DFT results

1. BeZnCd4Te6 in Cm, monoclinic: PBEsol volume per atom 30.7 Å³ per atom
2. ordered In0.5Al0.5Sb in P3m1, trigonal, +3% biaxial strain in the (11-20) plane: HSE06 calculated minimum direct energy gap 0.370 eV
3. zincblende MgSe: r²SCAN volume per atom 26.2 Å³ per atom
4. AtCl3 in Cmc21, orthorhombic: DD-r2SCANH calculated band gap 2.77 eV
5. ordered Cs0.5Rb0.5Li2P in Pmm2, orthorhombic: HSE06 formation enthalpy -0.59 eV per atom
6. HfSnPtS6 in P3m1: OFR2 calculated band gap 0.87 eV
7. ordered RuRh2In2.5Ga0.5 in I4mm, tetragonal, +2% uniaxial strain along [110]: r2SCAN+rVV10 volume per atom 15.9 Å³ per atom
8. SnPt2S2Te4 in C2/m, monoclinic: r2SCAN+rVV10 formation enthalpy -0.43 eV per atom
9. Y3AuZn2 in P4/mmm, tetragonal: PBEsol in-plane ρ_0 × λ (⊥ c) 13.96 10⁻¹⁶ Ω m², ρ_0 × λ (∥ c) 18.84 10⁻¹⁶ Ω m², Poisson's ratio (Hill) 0.290, longitudinal acoustic velocity (polycrystalline average) 4.036 km/s, transverse sound velocity v_t of the polycrystalline aggregate 2.194 km/s, Debye temperature derived from elastic moduli 260.3 K
10. Rb2CdF2I2 in I4/mmm, tetragonal, -1.5% biaxial strain in the (001) plane: SOGGA static ε_r 7.2
11. BaAu2GaGe in I-4m2, tetragonal: r²SCAN length of lattice vector a 4.624 Å, length of lattice vector c 10.84 Å, ρ 9.654 g/cm3, average nearest-neighbour interatomic distance 2.816 Å, shortest bond length from Ge to its first coordination sphere 2.630 Å, longest Ge–X distance (X = first-shell neighbor) 2.630 Å
12. NaBaSF in P4/nmm, tetragonal: N12 G_H 21.19 GPa, E_VRH 54.39 GPa, C11 83.99 GPa, C12 15.90 GPa, C13 29.29 GPa
13. RuNiCu in P4mm, tetragonal: BEEF-vdW formation enthalpy 0.21 eV per atom
14. ordered Ta0.5Nb0.5Co3 in P4/mmm, tetragonal: PBEsol bulk resistivity at room temperature 11.3 μΩ-cm
15. GaAlN2 in P4/nmm, at 2.5 GPa: SCAN0 calculated band gap 4.60 eV
16. Y6LuScO2 in Fm-3m, cubic: MACE-MPA-0 (machine-learned potential) volume per atom 23.9 Å³ per atom
17. NiAs-type MgS in P63/mmc, hexagonal: HSE06 calculated minimum direct energy gap 4.645 eV
18. Ba2AgCuTe2F2 in P-4m2, tetragonal, at 4 GPa: r²SCAN length of lattice vector a 4.442 Å, length of lattice vector c 9.088 Å, ρ 6.845 g/cm3, average nearest-neighbour interatomic distance 2.687 Å, shortest bond length from Cu to its first coordination sphere 2.752 Å, longest Cu–X distance (X = first-shell neighbor) 2.752 Å
19. FrBe2BO3F2 in R32: PBEsol lowest ω_opt(Γ) (< 0 if imaginary) 61.27 cm^-1, mean electronic dielectric constant ε_∞ 2.423, long-wavelength refractive index n_∞ averaged over polarisation directions 1.556, birefringence (n_e − n_o) -0.063
20. Sr2CdAsSb in Cmc21, +1.5% biaxial strain in the (010) plane: PET-OMat-S (machine-learned potential) (remark: without LO-TO splitting) highest-frequency Γ mode without LO–TO splitting 153 cm^-1
21. BaMgPtGe2 in I-4m2, tetragonal: PBEsol bulk resistivity at room temperature 30.4 μΩ-cm
22. Y2AgSn in P4/mmm, tetragonal: WC (remark: doubtful: it includes the strain energy of another functional's geometry) formation enthalpy -0.57 eV per atom
23. Mg5In in R32, rhombohedral: LAK average DOS within approximately ±0.2 eV of the Fermi level 0.402 states/eV per atom
24. In3BAl2Sb6 in Pmm2, orthorhombic: HSE06 calculated minimum direct energy gap 0.429 eV, hole effective mass (harmonic mean over directions) 0.089 m0
25. SrMgMnPt2 in I-4m2: PET-OMat-S (machine-learned potential) (remark: not the ground state) volume per atom 21.1 Å³ per atom
26. Se2PtS6 in C2/m, monoclinic: rVV10 formation enthalpy -0.05 eV per atom
27. CuO in P42/mmc, tetragonal, +3% biaxial strain in the (100) plane: PBEsol average DOS within approximately ±0.2 eV of the Fermi level 0.567 states/eV per atom, Fermi-surface average of v_F 2.903 10⁵ m/s, E_strain 17.99 meV/atom, direction-averaged in-plane stress σ_ip (positive for tension) 8.787 GPa
28. AgZnInS3 in Cm, monoclinic: r²SCAN volume per atom 22.8 Å³ per atom
29. Ni5As in Cmmm, orthorhombic: PBEsol lowest ω_opt(Γ) (< 0 if imaginary) 142.9 cm^-1
30. CaPtNiSi2 in I-4m2, tetragonal: PBEsol C33 211.1 GPa, C44 67.31 GPa, Poisson's ratio (Hill) 0.326, longitudinal acoustic velocity (polycrystalline average) 5.097 km/s, transverse sound velocity v_t of the polycrystalline aggregate 2.592 km/s, Debye temperature derived from elastic moduli 342.9 K
31. ordered MgCuAs0.75P0.25 in I4mm, tetragonal: rMS-RPBEl volume per atom 16.3 Å³ per atom
32. LuIr in P63/mmc, hexagonal, -2.4% uniaxial strain along [0001]: r2SCAN+D3(BJ)+SOC (remark: doubtful) E_strain 5.637 meV/atom